First-principles data

aluminum tantalum oxide (AlTaO4) (space group C2/m), Mg_Al | r2SCAN with HSE06 band edges | number of unpaired spins in charge state +1: 0.00 | number of unpaired spins in charge state 0: 1 | number of unpaired spins in charge state -1: 0.00